* Ni3CuAl3 (space group R3m, #160): GGA-PBEsol heat of formation -0.09 eV per atom